{"formula": "wurtzite GaN", "sg": "P6₃mc", "case": "Ni interstitial defect (Niᵢ), charge 0, atom: N with 1 Ni at 1.87 Å and 3 Ga at 1.88 to 1.96 Å, 1.9 Å from the defect", "xc": "r2SCAN ΔSCF", "remark": "such values missed their lab check", "core-level N 1s binding-energy shift (relative to the perfect crystal) [eV]": -0.47, "initial-state part of the N 1s shift (relative to the perfect crystal) [eV]": -0.25, "final-state (screening) part of the N 1s shift (relative to the perfect crystal) [eV]": -0.22}
{"formula": "saddle point for the gas-phase SiH₂I₂ + SiH₂Cl₂ → SiHCl₂SiHI₂ + H₂ silylation reaction", "case": "on the S = 0 spin surface", "xc": "ωB97X-D3(BJ)", "H-Si distance (shorter breaking bond) [Å]": 1.69, "H-Si Mayer bond order (shorter breaking bond)": 0.44, "H-Si distance (longer breaking bond) [Å]": 1.94, "H-Si Mayer bond order (longer breaking bond)": 0.19, "Si-Si distance (forming bond) [Å]": 2.57, "Si-Si Mayer bond order (forming bond)": 0.60}
{"formula": "gallium aluminum phosphide (GaAl₃P₄)", "sg": "P4̄3m", "case": "Cr interstitial defect (Crᵢ), ordered alloy, at the chemical-potential limit that minimizes the defect formation energy, μ_Cr = -0.19 eV referenced to the element", "xc": "r2SCAN with HSE06 band edges", "remark": "a lower state may be missing; the defect may not keep this charge in a larger cell; an unsure finite-size correction; not checked against measurements", "formation energy with Fermi level at valence band top (charge +3) [eV]": 0.56}
{"formula": "β-Si₃N₄", "case": "pair made of Ge at the Si position and Hf at the Si position (GeSi–HfSi), overall spin moment 1 μB when the defect charge is -1, 0 μB when it is -2, metastable arrangement when it is -1", "xc": "DD-r2SCAN", "remark": "it has rearranged away from the named sites; one charge is never the lowest (negative U); one vibration describes it poorly; such values missed their lab check", "Huang Rhys factor (charge -1, from the geometry of charge -2)": 63, "effective phonon energy (charge -1, along the -1/-2 configuration coordinate) [meV]": 22, "Huang Rhys factor (charge -2, from the geometry of charge -1)": 68, "effective phonon energy (charge -2, along the -1/-2 configuration coordinate) [meV]": 18, "emission width at 0 K (electron capture at charge -1) [eV]": 0.41, "emission width at 0 K (hole capture at charge -2) [eV]": 0.40}
{"formula": "amine-functionalized monoclinic HfO₂(001) bearing 3.8 bridging NH₂ and 3.8 bridging OH groups per square nanometer", "case": "C atom (in C7H5CoO2; bonded to H, 2 C and Co; one of 5 alike) of reacted CoCp(CO)2 (turned into C7H7CoNO2 (with NH2 from the slab, on Hf)), adsorbed at an areal density of 0.95/nm²", "xc": "HSE06 ΔSCF on r2SCAN+rVV10 geometries", "remark": "its lab check passed, but had no case like this; the surface is metastable, as it has a lower form; other products may be lower; less sure, as electrons probably drifted into a level that the hole pulls down", "core-level C 1s binding energy (from the vacuum level of the adsorbate-free surface, calibrated to one measured line) [eV]": 289.16}
{"formula": "hydroxyl-terminated wurtzite ZnO(0001) with bridging OH at a surface density of 5.6 nm⁻²", "case": "Si atom (in SiH2; bonded to 2 H, and to 2 O of the surface) of reacted SiH2I2 (split into SiH2 (on O) and 2 × I (on Zn)), adsorbed at an areal density of 0.92/nm²", "xc": "HSE06 ΔSCF on r2SCAN+rVV10 geometries", "remark": "its lab check passed, but had no case like this; the slab has an unscreened polarization field; the slab's own field lowers the top's lines by roughly 0.2 eV against the substrate's; other products may be lower", "core-level Si 2p3/2 binding energy (from the vacuum level of the adsorbate-free surface, calibrated to one measured line) [eV]": 104.69}
{"formula": "freestanding rutile-type TiO₂ (P42/mnm) nanosheet with (001) faces and a thickness of 10 cation layers", "case": "cell: 2×2, cell area: 84 Å², HF uptake: 8 per face per cell", "xc": "r2SCAN+rVV10", "remark": "not checked against measurements; sensitive to the arrangement of H", "mean cation Bader charge in cation layer 7 (counted from the face with the higher vacuum level) [e]": 2.37, "mean cation Bader charge in cation layer 8 (counted from the face with the higher vacuum level) [e]": 2.36, "mean cation Bader charge in cation layer 9 (counted from the face with the higher vacuum level) [e]": 2.38, "mean cation Bader charge in cation layer 10 (counted from the face with the higher vacuum level) [e]": 2.40}
{"formula": "hydroxylated h-La₂O₃(0001) with 10.0 OH/nm²", "case": "reaction O-AlEt2* + H2O → O-AlEt(OH)* + C2H6 (co-reactant's ligand exchange; following O-H* + AlEt3 → O-AlEt2* + C2H6; the grafted Al is bonded to one O and one OH of the surface), in-plane supercell area 1.20 nm²", "xc": "RPBE//r2SCAN+rVV10", "remark": "r2SCAN+rVV10 missed its lab check on barriers; a higher saddle may lie on the way; the barrier may be largely the molecule's release from another site; the saddle covers only a later part of the step; the saddle covers only part of the step", "reverse barrier (from the adsorbed products) [eV]": 2.40}
{"formula": "cubic Y₂O₃", "sg": "Ia3̄", "case": "Mn hopping between interstitial positions, path: the lowest for long-range travel, charge +3", "xc": "r²SCAN", "remark": "depends on the cell's size; a rival form or path lies close; the supercell may bias an open shell's anisotropy; not checked against measurements", "lowest principal value of the saddle's elastic dipole less the ground state's orientation average (positive if it expands the crystal) [eV]": -16.4, "middle principal value of the saddle's elastic dipole less the ground state's orientation average (positive if it expands the crystal) [eV]": -3.0, "highest principal value of the saddle's elastic dipole less the ground state's orientation average (positive if it expands the crystal) [eV]": 7.9}
{"formula": "intermediate of the gas-phase ligand exchange Ni(Me-amd)2 + AlH3 → NiH(Me-amd) + AlH2(Me-amd)", "case": "singlet, with both the old and the new bonds; Me-amd: N,N'-dimethylacetamidinate", "xc": "ωB97X-D3(BJ)", "remark": "spin-contaminated", "Ni-N distance (bond that the reaction breaks) [Å]": 1.90, "Ni-N Mayer bond order (bond that the reaction breaks)": 0.60, "Al-H distance (bond that the reaction breaks) [Å]": 1.75, "Al-H Mayer bond order (bond that the reaction breaks)": 0.46, "Ni-H distance (bond that the reaction forms) [Å]": 1.54, "Ni-H Mayer bond order (bond that the reaction forms)": 0.55}
{"formula": "Nb_Ru in a-Ru₇₂B₂₈", "case": "mean across local environments, one per site", "xc": "PBEsol on r2SCAN geometries", "remark": "not checked against measurements; a learned potential made the glass; only 2 sites gave a value; sites were chosen for an easy hop of the host's atom", "barrier to hop into a neighbouring Ru vacancy [eV]": 0.58}
{"formula": "Ni growth on Ni(111) by thermal ALD with Ni(iPr-dad)2 and H₂ pulses, in that order", "case": "doses: 10 Pa for 2 s then 100 Pa for 10 s, with 5 s purges, iPr-dad: 1,4-diisopropyl-1,4-diazabutadiene", "xc": "a mean-field microkinetic model on rev-vdW-DF2 (worse than guessing on published processes)", "remark": "this model missed its lab check; the model has no sink for the precursor's carbon, so any that stays limits growth; the precursor may go on decomposing, so the real window may end far lower; the film may be impure", "lowest temperature of the ALD window (scanned from 50 to 400 °C) [°C]": 275}
{"formula": "In-Ga-Zn oxide (amorphous, 2:1:3 metal atomic ratio)", "case": "O atom (bonded to 2 In and 2 Zn at 1.98 to 2.25 Å), no defects, quench #7", "xc": "LAK on r2SCAN geometries", "remark": "such values missed their lab check; a learned potential made the glass", "quadrupole coupling C_Q of ¹⁷O [MHz]": 2.18}
{"formula": "interstitial H near the Al₂O₃/Ge(001) interface", "case": "0.7 Å into the amorphous Al2O3 from interface 1, the upper (001) face of Ge against Al2O3, bonded to 1 O at charge +1, bonded to 1 O at charge -1", "xc": "HSE06", "remark": "one site in one model; includes a wider rearrangement of the stack; the H stays a proton, with its electrons on the stack's own atoms; its depth differs with its charge; this method missed its lab check", "effective correlation energy U (charge 0) [eV]": -2.99}
{"formula": "bixbyite In₂O₃", "case": "pair made of Ga at the In position and Mg at the In position (GaIn–MgIn), charge 0, spin 1/2, on the In site with 6 O at a mean 2.18 Å and the In site with 6 O at a mean 2.19 Å, about C1 symmetry, nucleus: In with 6 O at 2.13 to 2.29 Å, 4.7 Å from the atom with the most spin", "xc": "PBEsol on HSE06 geometries", "remark": "a lower, rearranged state exists", "quadrupole coupling eQVzz/h of ¹¹⁵In [MHz]": -85.2, "net spin on the atom (in its Voronoi cell) [electrons]": 0.004}
{"formula": "H loss from adsorbed Ni(CH₂CHCH₂)₂ to give Ni(CH₂CHCH₂)(CH₂CHCH)* and H* on Ni/Si-terminated NiSi(111) with 7.8 atoms/nm² of predeposited Ni", "case": "slab cell with a surface area of 1.16 nm²", "xc": "RPBE//rev-vdW-DF2", "remark": "an adsorbed state may be short-lived; the barrier may be far too high, as the path may not begin at the reactant's lowest pose; a lower path, on which other bonds change too, may exist", "activation barrier from the adsorbed reactant [eV]": 1.31}
{"formula": "Mn at the Σ9 (221)[1-10] symmetric tilt grain boundary in fcc Rh", "case": "substituting for Rh, 1.15 solute atoms per nm²", "xc": "PBEsol", "magnetic moment of the Mn solute [μB]": 3.01}
{"formula": "rhombohedral LaAlO₃", "case": "pair made of Ca at the La position and an O vacancy (CaLa–VO), minimum-energy configuration at every charge state", "xc": "HSE06", "remark": "rough, as the host's stress is far from linear; the pair may not be bound; the supercell may bias an open shell's anisotropy; its two charges lie on unlike sites or axes; not checked against measurements", "transition level above the valence band top at a hydrostatic volume change of -1.5% (0/-1) [eV]": 4.131, "transition level above the valence band top at a hydrostatic volume change of +1.5% (0/-1) [eV]": 4.140, "transition level above the valence band top at +2% biaxial strain in the (001) plane (0/-1) [eV]": 4.087, "transition level above the valence band top at -1% strain under uniaxial stress along [100] in the most favourable orientation (0/-1) [eV]": 4.048, "transition level above the valence band top at +1% strain under uniaxial stress along [100] in the most favourable orientation (0/-1) [eV]": 4.090}
{"formula": "amorphous In-Zn-O with In:Zn = 2:1", "case": "O atom (neighbours Zn at 1.88 Å (which has 4 O), Zn at 2.01 Å (5 O), In at 2.12 Å (6 O); 2.95 Å from the defect) at an O vacancy (charge +2; the missing O was bonded to 2 In and 1 Zn; nearest metals In at 2.1 Å, Zn at 2.4 Å, In at 3.0 Å, Zn at 3.0 Å and In at 3.2 Å)", "xc": "LAK on r2SCAN geometries", "remark": "such values missed their lab check; a learned potential made the glass; includes a lasting rearrangement of the glass", "quadrupole coupling C_Q of ¹⁷O [MHz]": 4.10, "field-gradient asymmetry η": 0.60}
{"formula": "gaseous SF2", "case": "name: sulfur difluoride", "xc": "binary-encounter-Bethe (BEB) theory on G0W0 levels//ωB97X-D3(BJ)", "remark": "not checked against measurements", "total electron-impact ionization cross section at 100 eV [Å²]": 5.46, "total electron-impact ionization cross section at 200 eV [Å²]": 4.77, "total electron-impact ionization cross section at 500 eV [Å²]": 3.03, "total electron-impact ionization cross section at 1000 eV [Å²]": 1.90}
{"formula": "amorphous InGaZnO₄ surface with 6.9 OH groups per nm²", "case": "band of the skeletal bend at C bonded to three C and N (mixed with the rock of CH3 bonded to C; the highest in wavenumber of 3 such; one mode per cell) at the reacting site before the step O-H* + O-SiH2(NHtBu)* → (O)2SiH2* + tBuNH2 (earlier: SiH2(NHtBu)2 binds at O-H and loses NHtBu as tBuNH2), 1.2 nm² per periodic cell", "xc": "r2SCAN+rVV10", "remark": "such values missed their lab check in r2SCAN+rVV10; one small patch, and a learned potential made the glass", "harmonic wavenumber [cm-1]": 462, "harmonic wavenumber with D in place of H [cm-1]": 390}
{"formula": "formation of RuHF(CO)₄ from Ru(CO)₄ and HF by gas-phase oxidative addition", "xc": "PW6B95-D3(BJ)//ωB97X-D3(BJ)", "remark": "the same calculation in ωB97M-V missed its lab check on activation energies", "activation enthalpy at 298 K (from separated reactants, singlet path) [kJ/mol]": 76.5}
{"formula": "bare Si0.5Ge0.5(100), with buckled dimers (p(2×2))", "case": "surface Ge atom (bonded to 2 Si and Ge, and to Ti of the adsorbate; 0.3 Å below the adsorbate-free surface's top heavy atom; one of 2 alike) beside reacted TiCl4 (split into Cl3Ti (on Ge and Si) and Cl (on Si)), coverage 0.82 per nm²", "xc": "PBEsol ΔSCF on r2SCAN+rVV10 geometries", "remark": "its lab check passed, but had no case like this; one random arrangement of the alloy; a 3p hole stands in for the 3d one; other products may be lower", "core-level Ge 3d5/2 binding energy (from the vacuum level of the adsorbate-free surface, calibrated to one measured line) [eV]": 33.72, "core-level Ge 3d5/2 binding-energy shift (relative to the substrate's own line) [eV]": -0.21}
{"formula": "wurtzite Zn₀.₆₇Mg₀.₃₃O with scandium substituted on 8.33% of cation sites and a compensating cation-vacancy concentration of 4.17% of cation sites", "case": "zero pressure, one Zn₂₆Mg₁₆Sc₄O₄₈ SQS", "xc": "r²SCAN", "remark": "not checked against measurements", "longitudinal sound speed along c at open circuit [km/s]": 6.08}
{"formula": "sphalerite ZnTe", "case": "pair made of P at the Te position and a H interstitial defect (P_Te–Hᵢ), charge 0, C3v symmetry, local vibrational mode: the 3rd highest of 7 found about its light atoms, 2-fold degenerate", "xc": "HSE06 at r2SCAN's lattice", "remark": "the defect has a further local mode, which wasn't calculated", "harmonic wavenumber (64-site cell, one k-point) [cm-1]": 323}
{"formula": "reaction Ti(CH3CH(CH3)O)4(g) + 5 AlH(CH3)2(g) → TiAl(s) + 4 Al(CH3CH(CH3)O)(CH3)2(g) + 3/2 H2(g) + 2 CH4(g)", "xc": "RPBE//rev-vdW-DF2", "remark": "this method missed its lab check, putting depositions too far uphill", "electronic reaction energy [eV]": -3.47, "reaction free energy with each gas at 1 bar (200 °C) [eV]": -3.62, "reaction free energy with each gas at 1 bar (300 °C) [eV]": -3.71, "reaction free energy with each gas at 1 bar (400 °C) [eV]": -3.79}
{"formula": "gas-phase abstraction Ru(CH2CHCH2)2(cod) + OH → Ru(cyclo[CH2CH2CHCHCH2CHCHCH])(CH2CHCH2)2 + H2O", "case": "cod: 1,5-cyclooctadiene", "xc": "transition-state theory with Eckart tunneling on ωB97M-V//ωB97X-D3(BJ)", "remark": "not checked against measurements; overstated, as the saddle lies below the reactants", "log10 of the reaction probability per collision (100 °C, high-pressure limit)": -2.8, "log10 of the reaction probability per collision (200 °C, high-pressure limit)": -2.9, "log10 of the reaction probability per collision (300 °C, high-pressure limit)": -3.0, "log10 of the reaction probability per collision (400 °C, high-pressure limit)": -3.1}
{"formula": "gas-phase proton-transfer reaction SiF(OCH₃)₃ + CH₃OH → Si(OCH₃)₄ + HF", "xc": "transition-state theory with Eckart tunneling on ωB97M-V//ωB97X-D3(BJ)", "remark": "this method missed its lab check on rates", "log10 of the reaction probability per collision (100 °C, high-pressure limit)": -18.5, "log10 of the reaction probability per collision (200 °C, high-pressure limit)": -15.8, "log10 of the reaction probability per collision (300 °C, high-pressure limit)": -14.0, "log10 of the reaction probability per collision (400 °C, high-pressure limit)": -12.7}
{"formula": "solid Mo(C5H5)(allyl)(CO)2", "case": "molecular crystal, space group P21/c, 8 formula units per primitive cell, hypothetical packing copied from the Cr analogue, an ordered model of a disordered crystal", "xc": "PBE0-D4//rev-vdW-DF2", "remark": "the same calculation in rev-vdW-DF2 missed its lab check on differences between like compounds; melting and decomposition are ignored; this method overstates metal-organics' vapor pressures, on average over tenfold", "log10 of the vapor pressure in Pa (25 °C)": 1.4, "log10 of the vapor pressure in Pa (75 °C)": 3.4, "log10 of the vapor pressure in Pa (125 °C)": 4.9, "sublimation temperature at a vapor pressure of 1 Torr [K]": 314}
{"formula": "Ni₂Al₃ intermetallic", "sg": "P3̄m1", "case": "vacancy-mediated migration of Na, substitutional on the Ni site, paired with V_Ni", "xc": "RPBE on r2SCAN geometries", "remark": "not checked against measurements; the host rearranges differently round the pair and the lone vacancy; in the lowest pair an atom of Al has filled the Ni vacancy and left its own site empty", "solute-vacancy binding energy (positive if they attract) [eV]": 1.20}
{"formula": "elementary step HCOOH* ⟶ CHOH* + O* on an Ir(211) surface precovered with hexafluoroacetylacetonate at 1.6 nm⁻²", "case": "1.82 nm² cell, hfac: hexafluoroacetylacetonate", "xc": "harmonic transition-state theory on RPBE//rev-vdW-DF2", "log10 of the forward rate constant in s⁻¹ (200 °C)": 1.5, "log10 of the forward rate constant in s⁻¹ (300 °C)": 3.3, "log10 of the forward rate constant in s⁻¹ (400 °C)": 4.7, "log10 of the backward rate constant in s⁻¹ (300 °C, per site at unit coverages)": 1.8}
{"formula": "Bi₃SbTe₆", "sg": "R3̄m", "case": "K interstitial defect (Kᵢ), alloy with ordered site occupancies", "xc": "HSE06", "remark": "a lower state may be missing; this method missed its lab check", "highest stable charge [e]": 1, "lowest stable charge [e]": 0.00}